Calculated properties

DFT-r2SCAN gives NpSn3 (Pm-3m) a mean net atomic charge of Np from Bader analysis of 1.22 e and a mean net atomic charge of Sn from Bader analysis of -0.41 e.

DFT-r2SCAN gives orthorhombic La2Cu3 (Cmce, No. 64) a mean net atomic charge of La from Bader analysis of 1.11 e and a mean net atomic charge of Cu from Bader analysis of -0.74 e.

DFT-r2SCAN predicts that monoclinic Pd8Cu2Si (C2/m, No. 12) has a mean net atomic charge of Pd from Bader analysis of -0.23 e, a mean net atomic charge of Cu from Bader analysis of 0.26 e and a mean net atomic charge of Si from Bader analysis of 1.28 e.

DFT-r2SCAN gives trigonal Sr6RhPt2 (P-31m, No. 162) a mean net atomic charge of Sr from Bader analysis of 1.15 e, a mean net atomic charge of Rh from Bader analysis of -2.87 e and a mean net atomic charge of Pt from Bader analysis of -2.02 e.

r²SCAN+rVV10 gives CoPdTe4 (C2/m) a mean net atomic charge of Co from Bader analysis of 0.14 e, a mean net atomic charge of Pd from Bader analysis of -0.19 e and a mean net atomic charge of Te from Bader analysis of 0.01 e.

r²SCAN+U gives orthorhombic MnCr2RuO8 (Cmmm, No. 65) a mean net atomic charge of Mn from Bader analysis of 2.04 e, a mean net atomic charge of Cr from Bader analysis of 2.03 e, a mean net atomic charge of Ru from Bader analysis of 2.09 e and a mean net atomic charge of O from Bader analysis of -1.02 e.

DFT-r2SCAN predicts that rhombohedral SrAu4Ga2Sn (R-3m, No. 166) has a mean net atomic charge of Sr from Bader analysis of 1.45 e, a mean net atomic charge of Au from Bader analysis of -0.81 e, a mean net atomic charge of Ga from Bader analysis of 0.56 e and a mean net atomic charge of Sn from Bader analysis of 0.67 e.

DFT-r2SCAN gives Na4Au2BiAs (Amm2) a mean net atomic charge of Na from Bader analysis of 0.82 e, a mean net atomic charge of Au from Bader analysis of -0.64 e, a mean net atomic charge of Bi from Bader analysis of -0.99 e and a mean net atomic charge of As from Bader analysis of -0.99 e.

DFT-r2SCAN gives LaZnAl (Pnma) a mean net atomic charge of La from Bader analysis of 1.26 e, a mean net atomic charge of Zn from Bader analysis of -1.07 e and a mean net atomic charge of Al from Bader analysis of -0.19 e.

DFT-r2SCAN predicts that tetragonal Ti2FeNiPd2Al2 (P-4m2, No. 115) has a mean net atomic charge of Ti from Bader analysis of 1.43 e, a mean net atomic charge of Fe from Bader analysis of -0.90 e, a mean net atomic charge of Ni from Bader analysis of -1.09 e, a mean net atomic charge of Pd from Bader analysis of -1.90 e and a mean net atomic charge of Al from Bader analysis of 1.47 e.

r²SCAN+rVV10 predicts that triclinic C10H17N3O5 (P-1, No. 2) has a mean net atomic charge of C from Bader analysis of 0.52 e, a mean net atomic charge of H from Bader analysis of 0.29 e, a mean net atomic charge of O from Bader analysis of -1.27 e and a mean net atomic charge of N from Bader analysis of -1.23 e.

DFT-r2SCAN predicts that triclinic MgCd3(SeO3)4 (P-1, No. 2) has a mean net atomic charge of Mg from Bader analysis of 1.78 e, a mean net atomic charge of Cd from Bader analysis of 1.40 e, a mean net atomic charge of Se from Bader analysis of 2.05 e and a mean net atomic charge of O from Bader analysis of -1.18 e.